{"compound": "Pd interstitial impurity inside a free-standing trigonal-prismatic (2H) MoS₂ monolayer", "method": "r²SCAN+rVV10", "remark": "the same atoms are lower as another defect; not checked against measurements", "formation energy of the neutral defect relative to bulk fcc Pd [eV]": 6.86}
{"compound": "substitutional Cu on the W site in freestanding 2H-WSe₂ monolayer", "method": "hybrid DFT (HSE06)", "remark": "a lower bound, as the guest's own compounds aren't counted; not checked against measurements", "neutral dopant formation energy in W-rich conditions with fcc Cu as the dopant reference [eV]": 4.93, "neutral dopant formation energy in Se-rich conditions with fcc Cu as the dopant reference [eV]": 2.99}
{"compound": "N_S in free-standing monolayer 2H-WS₂ under 4% biaxial tensile strain", "method": "hybrid DFT (HSE06)", "remark": "not checked against measurements", "neutral formation energy from N₂ gas and α-S [eV]": 2.31}
{"compound": "vacancy of Se beside a vacancy of Se across the layer in free-standing monolayer 2H-MoSe2", "method": "rev-vdW-DF2", "remark": "not checked against measurements", "neutral defect formation energy relative to bulk Se [eV]": 4.97, "E^f(q = 0) at the Mo-rich limit [eV]": 3.12, "E^f(q = 0) at the Se-rich limit [eV]": 4.97}
{"compound": "a vacancy of Te beside a vacancy of Te across the layer in free-standing monolayer 2H-MoTe2", "method": "rev-vdW-DF2", "remark": "not checked against measurements", "neutral defect formation energy relative to bulk Te [eV]": 3.96, "E^f(q = 0) at the Mo-rich limit [eV]": 3.42, "E^f(q = 0) at the Te-rich limit [eV]": 3.96}